First-principles data

GdIrSn (P$\bar{6}$2m) by GGA-PBE -> total magnetic moment per atom 0.0 Bohr magnetons per atom
Y$_{3}$CoAl$_{3}$Si$_{2}$ (P$\bar{6}$2m) by GGA-PBE -> total magnetic moment per atom 0.0 Bohr magnetons per atom
LaCu$_{3}$Mn$_{4}$O$_{12}$ (Im$\bar{3}$) by r2SCAN meta-GGA -> total magnetic moment per atom 0.5 Bohr magnetons per atom
β-Ni2As2O7 (C2/m) by r2SCAN+U -> total magnetic moment per atom 0.0 Bohr magnetons per atom
SmMnCoSiC (Cmc21) by r2SCAN meta-GGA (remark: 4f moments left out) -> total magnetic moment per atom 0.0 Bohr magnetons per atom
Ir$_{3}$Al$_{5}$ (P6$_{3}$/mcm) by r2SCAN meta-GGA -> total magnetic moment per atom 0.0 Bohr magnetons per atom
rock-salt TiC (Fm$\bar{3}$m) by r2SCAN meta-GGA -> total magnetic moment per atom 0.0 Bohr magnetons per atom
Co8Ni12Cu3B6 (Fm-3m) by GGA-PBEsol -> total magnetic moment per atom 0.3 Bohr magnetons per atom
LiGaO$_{2}$ (I$\bar{4}$2d) by HSE06 hybrid DFT -> total magnetic moment per atom 0.0 Bohr magnetons per atom
CsPbSn (C2) by r2SCAN meta-GGA -> total magnetic moment per atom 0.0 Bohr magnetons per atom
SrScF$_{5}$ (C2/c) by r2SCAN meta-GGA -> total magnetic moment per atom 0.0 Bohr magnetons per atom
SrWN$_{3}$ (P1) by r2SCAN meta-GGA -> total magnetic moment per atom 0.0 Bohr magnetons per atom
CaTe (Cmcm) by GGA-PBE -> total magnetic moment per atom 0.0 Bohr magnetons per atom
Ba$_{3}$TaVO$_{8}$ (P$\bar{3}$) by r2SCAN meta-GGA -> total magnetic moment per atom 0.0 Bohr magnetons per atom
MnHAsO$_{3}$ (C2/m) by r2SCAN+U -> total magnetic moment per atom 0.0 Bohr magnetons per atom
CsGdAlCl$_{7}$ (R$\bar{3}$) by r2SCAN meta-GGA -> total magnetic moment per atom 0.0 Bohr magnetons per atom